DFT results

low-density amorphous InGaZnO$_4$ (5.53 g/cm³), In atom (neighbours O at 2.05, 2.06, 2.11, 2.18 and 2.49 Å; nearest metal Ga at 3.01 Å; 4.38 Å from the defect) at an O vacancy (charge +1; the missing O was bonded to 2 In and 1 Ga; nearest metals In at 2.0 Å, In at 2.2 Å, Ga at 2.8 Å, Zn at 3.8 Å and Zn at 4.0 Å)
functional: HSE06 on r2SCAN geometries
remark: not checked against measurements; a learned potential made the glass; this method's Ga and In couplings were 30 to 70% too small in two measured radicals; the isotropic part lacks core polarization; this form is never the stable one in HSE06
¹¹⁵In isotropic hyperfine coupling constant: 96.3 MHz
weakest principal hyperfine coupling to the indium-115 nucleus: 94.5 MHz
second-strongest principal hyperfine coupling to the indium-115 nucleus: 95.7 MHz
¹¹⁵In hyperfine coupling tensor principal component (largest in magnitude): 98.7 MHz